{"formula": "Pd5Al3", "sg": "#55", "case": "Cd substitutional on Pd (next to 6 Al and 7 Pd), substituted fraction x = 1/20", "xc": "PBEsol", "ΔE_sub [eV]": 1.79}
{"formula": "TiTa4Nb5", "sg": "#123", "case": "(1 0 1) face, 9.6 Å thick", "xc": "HSEsol+SOC", "vacuum work function [eV]": 3.72}
{"formula": "Zr3MnAl3Si2", "sg": "#189", "case": "neutral Zr monovacancy, 27-atom supercell", "xc": "MGGAC", "electronic DOS in a window of about ±0.4 eV centered on the Fermi energy [states/eV per atom]": 0.482, "degree of spin polarisation around E_F [%]": -8.74, "net spin magnetization integrated over the cell [Bohr magnetons]": 5.532, "maximum spin magnetic moment on a single atom [Bohr magnetons]": 2.994}
{"formula": "Mg2Pd4AuBi", "sg": "#166", "case": "(11-20) face, 6.8 Å thick", "xc": "AM05", "remark": "doubtful: it includes the strain energy of another functional's geometry", "surface energy per unit area [J/m2]": 1.10}
{"formula": "Mo4C3", "sg": "R3m", "xc": "r2SCAN", "cell volume per atom [Å³ per atom]": 11.2}
{"formula": "Sc2PAs", "sg": "#166", "case": "Sb substitutional on P, substituted fraction x = 1/13", "xc": "HSE06", "ΔE_sub [eV]": 1.58}
{"formula": "Fe4CoGa2", "sg": "#166", "case": "(0001) face, 17.4 Å thick", "xc": "PET-OMat-S (machine-learned potential)", "surface energy per unit area [J/m2]": 2.51}
{"formula": "TiTa3W2N6", "sg": "#156", "xc": "PBEsol+DMFT", "largest long-lived d-shell local moment in the paramagnetic state [Bohr magnetons]": 0.198, "largest instantaneous d-shell magnetic moment [Bohr magnetons]": 1.403}